Calculations on one impact of a neutral 25 eV F atom on bare Mo(110) surface (at normal incidence, aiming point 0.1 Å from the highest Mo atom, line of incidence 0.10 Å from surface Mo and 1.47 Å from Mo at a depth of 2.1 Å, substrate at 0 K, depths relative to the highest substrate atom, positive into the substrate) with r2SCAN molecular dynamics (remark: one trajectory, not a mean) yield an instantaneous depth of the bombarding particle 0.5 fs into the trajectory of -3.06 Å, an instantaneous depth of the bombarding particle 4.3 fs into the trajectory of -2.43 Å, an instantaneous depth of the bombarding particle 7.9 fs into the trajectory of -1.80 Å, an instantaneous depth of the bombarding particle 12.8 fs into the trajectory of -1.14 Å, an instantaneous depth of the bombarding particle 19.7 fs into the trajectory of -1.72 Å and an instantaneous depth of the bombarding particle 24.8 fs into the trajectory of -2.33 Å. With HSE06, we obtain for arsenic at the nitrogen position in ordered In0.125Al0.875N (space group Cm) (chemically ordered alloy, 2a site, 4 Al neighbors, mean bond length 1.94 Å) (remark: a further charge may be stable; a charge may not be stable) a most positive thermodynamically stable charge state of 6 e. With binary-encounter-Bethe (BEB) theory on Hartree-Fock orbitals with an ωB97M-V threshold, we obtain for gaseous Si(CH2Ph)F3 (name: (benzyl)trifluorosilane) (remark: not checked against measurements) a 70 eV total electron ionisation (EI) cross-section of 18.5 Å², a 100 eV total electron ionisation (EI) cross-section of 18.7 Å², a 200 eV total electron ionisation (EI) cross-section of 15.5 Å², a 500 eV total electron ionisation (EI) cross-section of 9.51 Å² and a 1000 eV total electron ionisation (EI) cross-section of 5.87 Å². Calculations on a Ga atom (bonded to 4 O at 1.81 to 1.90 Å) in amorphous 2:2:1 indium-gallium-zinc oxide (quenched structure 5, no defects) with LAK on r2SCAN geometries (remark: such values missed their lab check; a learned potential made the glass; the sign means little, as η is near 1) yield a C_Q(⁷¹Ga) of 22.0 MHz. Calculations on Pt on Si's site in α-Si3N4 (space group P31c) (on the 6c site with 4 N neighbours at a mean 1.74 Å) with r²SCAN (remark: the spin is unsure) yield a Pt local moment for q = +1 (PAW sphere) of 0.39 μB, a Pt local moment for q = -1 (PAW sphere) of 0.48 μB and a Pt local moment for q = -3 (PAW sphere) of 0.50 μB. With DD-PBE0 on r2SCAN geometries, we obtain for an extra Cu atom in amorphous HfO2 (mean over cells' lowest sites) (remark: not checked against measurements; a learned potential made the glass; charge or spin leaves the guest in some cells) a (1−/1+) charge transition level above the VBM of 4.52 eV. Calculations on a surface W atom (bonded to 10 W, and to Mo and Cl of the adsorbate; level with the adsorbate-free surface's top heavy atom; one of 2 alike) beside the adsorbed product of the step MoCl3* → MoCl2* + Cl* (earlier: MoCl5 dissociates at its bond to Cl, then the fragment gives Cl to the face) on pristine W(110) (adsorbate coverage of 0.88 per nm²) with r2SCAN ΔSCF on r2SCAN+rVV10 geometries (remark: its lab check passed, but had no case like this; one Cl had left the Mo atom beforehand, which the equation doesn't show; the product may have lower forms) yield a W 4f7/2 core-electron binding energy (CEBE) from EF on a scale anchored to one measured line of 31.27 eV, a W 4f7/2 binding energy shift relative to the substrate peak of -0.12 eV, an initial-state component of the W 4f7/2 binding energy shift with respect to the substrate line of -0.09 eV and a final-state term of ΔEB(W 4f7/2) relative to the substrate peak of -0.03 eV. Calculations on platinum at the gallium position in GaAs (chemical potentials referenced to the elemental phases) with HSE06 (remark: a hybrid suits this metal reservoir poorly; not checked against measurements) yield a formation energy (EF = Eg/2) of 1.90 eV, a favored charge state for the Fermi level at the gap center of 0.00 e, a formation energy at the VBM for charge state +1 of 1.61 eV, a formation energy at the VBM for charge state 0 of 1.90 eV, a formation energy at the VBM for charge state -1 of 2.60 eV and a formation energy at the VBM for charge state -2 of 3.78 eV. Calculations on silicon at the zirconium position in m-ZrO2 (overall spin moment 0 μB when the defect charge is 0, 1 μB when it is -1, metastable arrangement when it is 0) with r²SCAN (remark: from an extrapolated curve; such barriers missed their lab check, and real ones can be far lower) yield a classical electron trapping barrier from configuration-coordinate potential energy curves, defect charge 0 before capture of 0.32 eV and a Marcus-theory energy barrier to electron capture, initial charge 0 of 0.23 eV. Calculations on the reaction Si(CH3)(OC(CH3)(CHC(CH3)(O)))* → acac* + SiCH3* on Ru(0001) (acac: acetylacetonate) with harmonic transition-state theory on r2SCAN+rVV10//rev-vdW-DF2 (remark: the same calculation in rev-vdW-DF2 missed its lab check on barriers) yield a lg(k_fwd/s⁻¹) at 200 °C of 8.8, a lg(k_fwd/s⁻¹) at 300 °C of 9.7, a lg(k_fwd/s⁻¹) at 400 °C of 10.3 and a log10 kb (s⁻¹ per site, unit coverages) at 300 °C of 8.5. Calculations on (111) cleavage through a layer of substitutional Ti on Si sites in Si (space group Fd-3m) (1.95 Ti atoms/nm² (1 per 4 primitive surface cells), charge-neutral supercell, cleaved between atomic layers 2.36 Å apart, Ti on the relaxed cleavage surface) with r²SCAN yield a Bader charge on Ti of 1.21 e, a d_min(Ti-Si) of 2.357 Å and a z(Ti) − z(topmost host atom) of -1.32 Å. Calculations on the elementary step HI* + O* → OH* + I* on CoSi2(111) with Si termination with r2SCAN+rVV10//rev-vdW-DF2 (remark: the same calculation in rev-vdW-DF2 missed its lab check) yield an energy barrier measured from the isolated adsorbed reactants of 0.03 eV. Calculations on cadmium as a solute on the (111) face of Ni (space group Fm-3m) (surface: vicinal (332) (unreconstructed), step: B (close-packed, triangular microfacet), terrace width: 11.3 Å, coverage: 1 Cd/7.3 Å of step, configuration: step-attached adatom) with GGA-PBEsol yield a vertical distance above the unrelaxed step edge of 0.19 Å, a lateral offset from the unrelaxed step edge toward the lower terrace of 2.26 Å and a d_min(Cd-Ni) of 2.61 Å. With r2SCAN+rVV10, we obtain for a parallel bilayer of WS2 with its upper layer shifted 5/12 of the cell's long diagonal from AbA AbA stacking (at -2% biaxial strain, sites lettered from the bottom, anions in capitals, AbA BcB is at 1/3) (remark: not checked against measurements) a stacking energy relative to AbA BcB of 7.21 meV per unit cell, a distance from the top atomic plane of the lower layer to the bottom atomic plane of the upper layer of 3.219 Å and a potential step (top vacuum minus bottom vacuum) of -29.9 mV. With ωB97X-D3(BJ), we obtain for the gas-phase reaction Ru(EtCp)(dmpd) + Si(OH)(NH2)3 → Ru(OSi(NH2)3)(EtCp) + Hdmpd (second reactant: a molecular model of a silanol on nitride; surface modeled: silicon nitride; Hdmpd: 2,4-dimethyl-1,3-pentadiene, dmpd: 2,4-dimethylpentadienyl) (remark: the new group bends back onto the metal, which a surface may not allow) a new Ru–O bond length in the first product of 2.02 Å, a MBO(Ru–O) for the new bond in the first product of 0.55 and a Hirshfeld atomic charge of ruthenium in product 1 of 0.34 e. Calculations on aluminum cluster containing 3 atoms, supported on platinum(111) (most stable configuration found, no reaction with the surface) with GGA-PBEsol (remark: the same calculation in r2SCAN+rVV10 missed its lab check) yield an energy per atom to break the cluster up completely into isolated adatoms on the surface of -0.07 eV, a reaction energy for cluster(N) → cluster(N−1) + isolated adatom, all adsorbed of -0.10 eV, a formation energy per atom relative to the bulk metal of -1.31 eV and an average binding energy per atom of the supported cluster, free-atom reference (positive = bound) of 5.11 eV.